DFT results

first intermediate in the aqueous cleavage of the Ga-O bond of Ga(OH)2(H2O)-OSn(OH)3 (a cluster model of an oxide of In, Ga, Zn or Sn, such as IGZO or ITO) by oxalic acid, 3 further explicit waters, etchant at 1 mol/L, a path on which the metal first binds the new group; at this point: with the bond whole and a new group other than water on the metal
functional: B3LYP-D4/C-PCM
Ga-O distance (bond to the leaving group): 1.922 Å